r2SCAN+rVV10 predicts that Rb6ScS4 [P63mc] has a theoretical band gap of 0.00 eV.